DFT results

At the PBE level, ordered CuIn0.5Al0.5O2 (space group #12) shows an elastic-constant Debye temperature TD of 442.2 K.

According to MACE-MPA-0 (machine-learned potential), Ni1 Pd2 Ru1 Si8 (space group #8) has an elastic-constant Debye temperature TD of 248.0 K.

According to GFN1-xTB (tight binding), CoPtNi6Si8 (space group Pm) (remark: doubtful: it relaxed to a cell whose proportions differ from the given one's by over 8%) has an elastic-constant Debye temperature TD of 333.6 K.

At the MACE-MPA-0 (machine-learned potential) level, Pd1 Pt3 Si4 (space group #26) shows an elastic-constant Debye temperature TD of 329.3 K.

According to PBE, Li3 P1 Se4 (space group #121) has an elastic-constant Debye temperature TD of 205.4 K.

According to LDA, Cd4S2TeSe (space group Pm) has an elastic-constant Debye temperature TD of 196.1 K.

At the PBEsol level, Li2AgNbS4 (space group P-42m) shows an elastic-constant Debye temperature TD of 196.6 K.

According to SevenNet-l3i5 (machine-learned potential), BaSrHf2O6 (space group Cmmm) has an elastic-constant Debye temperature TD of 469.9 K.

At the MACE-MPA-0 (machine-learned potential) level, Be3 S2 Se3 Te1 Zn3 (space group #157) shows an elastic-constant Debye temperature TD of 335.6 K.

According to PET-OMat-S (machine-learned potential), As4 Bi1 Ga4 In4 Sb3 (space group #160) has an elastic-constant Debye temperature TD of 226.9 K.

According to PBEsol, B1 Ga1 P2 (space group #156) has an elastic-constant Debye temperature TD of 610.7 K.

At the PBEsol level, ordered Al0.75Ga0.25P0.25Sb0.75 (space group #38) (remark: doubtful) shows an elastic-constant Debye temperature TD of 287.7 K.

At the LDA level, ordered Mg0.25Cd0.25Zn0.5O (space group #156) shows an elastic-constant Debye temperature TD of 352.0 K.

At the GFN1-xTB (tight binding) level, Ge1 N8 Si4 Zr1 (space group #6) shows an elastic-constant Debye temperature TD of 519.3 K.

At the PET-OMat-S (machine-learned potential) level, Hf2ZrW3N6 (space group P-6) shows an elastic-constant Debye temperature TD of 493.3 K.

According to RPBE, Cd4TeS3 (space group P-43m) has an elastic-constant Debye temperature TD of 181.9 K.